DFT results

## (100) tetragonal Fe4CoPt3 surface (I4/mmm, #139), 3.8 Å thick
r²SCAN results
surface energy: 2.2 J/m²

## (100) tetragonal KNaCdSnS4 surface (I-4, #82), 17.4 Å thick
SCAN+rVV10 results
remark: doubtful: it includes the strain energy of another functional's geometry
surface energy: 0.4 J/m²

## LaAu2GaSi (P4/nmm), (100) surface, 8.7 Å film
r²SCAN+D3(BJ) results
surface energy: 1.5 J/m²

## (0001) hexagonal Ti4Al3 surface (P6_3/m, #176), 9.0 Å thick
EAM (force field) results
surface energy: 1.1 J/m²

## NbW6Mo5 (Immm), (001) surface, 20.1 Å film
LDA results
remark: doubtful: it includes the strain energy of another functional's geometry
surface energy: 3.6 J/m²

## (110) tetragonal niobium nitride surface (I4_1md, #109), 4.1 Å thick
PBEsol results
surface energy: 3.0 J/m²

## Ca3PtAl3Sn2 (P-62m), (10-10) surface, 6.3 Å film
vdW-DF3-opt1 results
remark: doubtful: it includes the strain energy of another functional's geometry
surface energy: 1.0 J/m²

## (100) tetragonal BPSe4 surface (I-4, #82), 5.6 Å thick
PET-OMat-S (machine-learned potential) results
surface energy: 0.2 J/m²

## (010) monoclinic Mo2P3As surface (Cm, #8), 9.4 Å thick
r²SCAN results
surface energy: 2.3 J/m²

## (010) monoclinic Sr3Cd2P4 surface (C2/m, #12), 8.6 Å thick
r²SCAN results
surface energy: 0.9 J/m²

## (100) monoclinic CaMg2Zn9 surface (C2/m, #12), 12.7 Å thick
optB88-vdW results
remark: doubtful: it includes the strain energy of another functional's geometry
surface energy: 1.3 J/m²

## Rb2AgNbS4 (Fddd), (100) surface, 4.4 Å film
PET-OMat-S (machine-learned potential) results
surface energy: 0.8 J/m²

## Ni2InGa2 (P-3m1), (10-10) surface, 11.0 Å film
WC results
remark: doubtful: it includes the strain energy of another functional's geometry
surface energy: 1.6 J/m²

## (010) monoclinic CsZnAs surface (C2/m, #12), 4.2 Å thick
TM results
remark: doubtful: it includes the strain energy of another functional's geometry
surface energy: 0.6 J/m²

## (101) tetragonal cobalt digermanide surface (I4/mcm, #140), 3.8 Å thick
PET-OMat-S (machine-learned potential) results
surface energy: 0.9 J/m²

## (11-20) rhombohedral Cd4ZnO5 surface (R3m, #160), 5.2 Å thick
MACE-MPA-0 (machine-learned potential) results
surface energy: 0.7 J/m²

## (100) orthorhombic CsCuS surface (Cmcm, #63), 7.9 Å thick
PBEsol results
surface energy: 0.3 J/m²

## (100) orthorhombic Ni5Sn surface (Cmmm, #65), 5.5 Å thick
r²SCAN results
remark: doubtful: it includes the strain energy of another functional's geometry
surface energy: 2.0 J/m²

## (0001) trigonal Pt2AuAg3 surface (P-3m1, #164), 7.1 Å thick
HSE06 results
remark: doubtful: it includes the strain energy of another functional's geometry
surface energy: 0.9 J/m²

## (10-10) hexagonal Be2Ru surface (P6_3/mmc, #194), 3.7 Å thick
r²SCAN results
surface energy: 3.1 J/m²

## (100) tetragonal Nb2WSi2 surface (P4/mbm, #127), 13.1 Å thick
r²SCAN+SOC results
surface energy: 2.5 J/m²

## Ti3Ni3GeSi2 (P-62m), (10-10) surface, 21.0 Å film
LDA results
remark: doubtful: it includes the strain energy of another functional's geometry
surface energy: 3.0 J/m²

## (11-20) trigonal Hg2ZnSe3 surface (P3m1, #156), 8.4 Å thick
PBEsol results
surface energy: 0.2 J/m²

## (010) orthorhombic La5CoAu2 surface (Pbam, #55), 12.4 Å thick
r²SCAN+rVV10 results
surface energy: 1.0 J/m²